DFT results

formula  space group  system  method  remark  surface energy [J/m²]  experiment
Na3AsS4  P-421c  (001) surface, 7.2 Å film  DFT (PBE)  -  0.22  -
LaSbTe  P4/nmm  (100) surface, 11.1 Å film  DFT (PBEsol)  doubtful: it includes the strain energy of another functional's geometry  0.96  -
(100) Si2CGe surface  Pmn21  t_film = 4.9 Å  DFT (PBEsol)  -  1.14  -
(11-20) WCr2P3 surface  P-6m2  t_film = 9.3 Å  DFT (PBEsol)  doubtful  2.76  -
(100) RuPdNiSi6 surface  I4mm  t_film = 7.8 Å  DFT (PBE)  -  1.06  -
(11-20) In2PAs surface  R3m  t_film = 8.6 Å  PBE+D3(BJ)  -  0.73  -
(001) rock-salt NbC surface  -  t_film = 6.7 Å  DFT (PBEsol)  doubtful: it includes the strain energy of another functional's geometry  1.81  NbC (Fm-3m): mean surface energy = 2.35 J/m²
CdZnO2  R3m  (11-20) surface, 5.0 Å film  DFT (PBEsol)  -  0.82  -
(110) Ru2PtNi surface  P4mm  t_film = 7.6 Å  DFT (PBE)  -  2.46  -
(110) CsCl-type ScAg surface  -  t_film = 14.4 Å  PET-OMat-S (machine-learned potential)  -  1.02  -
(100) rutile CrO2 surface  -  t_film = 8.8 Å  DFT (PBEsol)  -  1.13  -
(001) anatase-type ZrO2 surface  -  t_film = 5.3 Å  rigid-ion Morse (force field)  -  1.69  ZrO2 (amorphous): mean surface energy = 0.5 J/m² (surface in air, drop solution calorimetry)
Cu2HfP2  P-3m1  (0001) surface, 6.1 Å film  RPBE  doubtful: it includes the strain energy of another functional's geometry  0.63  -
(010) MnVP2 surface  Pmn21  t_film = 10.6 Å  DFT (PBE)  doubtful: it includes the strain energy of another functional's geometry  2.42  -
zinc-blende ZnS  F-43m  (110) surface, 3.8 Å film  revPBE+D3  doubtful: it includes the strain energy of another functional's geometry  0.60  -
(010) ZnSnAsP surface  Cc  t_film = 8.1 Å  r2SCAN+rVV10  -  0.85  -